{"compound": "Na3Si17", "space_group": "Fd-3m", "method": "AM05", "formation energy per atom [eV/atom]": -0.02}
{"compound": "monoclinic CuP₂", "space_group": "P2₁/c, No. 14", "method": "HSE06", "formation energy per atom [eV/atom]": -0.19, "measured": "formation enthalpy = -29 kcal/mol, or -0.419 eV/atom (298 K)"}